{"compound": "wurtzite AlN", "system": "defect pair of a C atom occupying a N lattice site and a Mg atom occupying an Al lattice site, charge -1, spin 1/2, about C3v symmetry, nucleus: Al with 3 N at 1.89 to 1.92 Å and 1 C at 1.91 Å, 1.91 Å from the atom with the most spin, mean of 3 alike", "method": "DD-PBE0 on HSE06 geometries", "remark": "the isotropic part lacks core polarization", "isotropic ²⁷Al hyperfine coupling a [MHz]": -28.9, "axial ²⁷Al hyperfine coupling b (A∥ = a + 2b) [MHz]": 1.88}
{"compound": "alpha-Al2O3", "space_group": "#167", "system": "Re atom occupying an Al lattice site, charge +1, spin 3/2, about C3 symmetry, nucleus: Al with 6 O at 1.85 to 1.97 Å, 3.3 Å from the atom with the most spin, mean of 3 alike", "method": "r2SCAN on HSE06 geometries", "remark": "the isotropic part lacks core polarization", "isotropic ²⁷Al hyperfine coupling a [MHz]": 5.93, "axial ²⁷Al hyperfine coupling b (A∥ = a + 2b) [MHz]": 0.79}
{"compound": "cubic Y2O3", "system": "Al atom occupying an Y lattice site, charge +1, spin 1/2, on the Y site with 6 O at a mean 2.28 Å, about C1 symmetry, nucleus: Al with 4 O at 1.82 to 1.88 Å, part of the defect, 2.89 Å from the atom with the most spin", "method": "r2SCAN on HSE06 geometries", "remark": "the isotropic part lacks core polarization", "isotropic ²⁷Al hyperfine coupling a [MHz]": -5.93, "axial ²⁷Al hyperfine coupling b (A∥ = a + 2b) [MHz]": 0.38}
{"compound": "ferroelectric orthorhombic HfO2", "system": "defect pair of an Al atom occupying a Hf lattice site and a Sc atom occupying a Hf lattice site, charge -1, spin 1/2, about C1 symmetry, nucleus: Al with 6 O at 1.91 to 2.03 Å, part of the defect, 1.91 Å from the atom with the most spin", "method": "DD-PBE0 on HSE06 geometries", "remark": "this charge is never the stable one; the electron may be partly the host's own; the isotropic part lacks core polarization", "isotropic ²⁷Al hyperfine coupling a [MHz]": -29.3, "axial ²⁷Al hyperfine coupling b (A∥ = a + 2b) [MHz]": 1.05}